Simulation summary

Task: estimate the MACE-MPA-0 (machine-learned potential) result for triclinic CdZn$_{3}$As$_{4}$O$_{14}$ (P1, #1) (remark: doubtful: the cell and its end members may not have kept one structure).
Answer: mixing enthalpy with respect to P$\bar{1}$ Zn$_{2}$As$_{2}$O$_{7}$ and P$\bar{1}$ Cd$_{2}$As$_{2}$O$_{7}$ 4.577 meV/atom

Q: What does HSE06 give for triclinic CdZnAs$_{2}$O$_{7}$ (P1, #1) (remark: doubtful: it includes the strain energy of another functional's geometry)?
A: The mixing enthalpy with respect to P$\bar{1}$ Zn$_{2}$As$_{2}$O$_{7}$ and P$\bar{1}$ Cd$_{2}$As$_{2}$O$_{7}$ is 0.537 meV/atom.